monoclinic Ga₈AsP₃Sb₄ in C2, at the lattice parameters of Al₈AsP₃Sb₄; r2SCAN meta-GGA; electron effective mass m*: 0.06 m₀
KAu2P in I-42d, +1.5% biaxial strain in the (001) plane; HSE06 hybrid DFT (remark: doubtful); electron effective mass m*: 0.22 m₀
In6AlGaAs8 in Amm2; r2SCAN meta-GGA; electron effective mass m*: 0.03 m₀
triclinic C₄H₈N₁₀O₈ in P1̄, pressure: 4.5 GPa; DFT-LDA; electron effective mass m*: 3.05 m₀
rhombohedral Cu₃TaS₃Te in R3m, uniaxially strained by +2% along [11̄00]; r2SCAN meta-GGA; electron effective mass m*: 1.13 m₀
cubic Cs₂KYBr₆ in Fm3̄m, +3.6% (001) biaxial strain; r2SCAN-L (remark: doubtful: the result may have an error that comes from the set-up or the analysis); electron effective mass m*: 0.97 m₀
Be2Zn5S4Se3 in R3m; r2SCAN meta-GGA; electron effective mass m*: 0.21 m₀
monoclinic PbMgSn₂SeS₃ in Cm, at the lattice parameters of PbCdSn₂SeS₃; DFT-LDA (remark: doubtful); electron effective mass m*: 0.30 m₀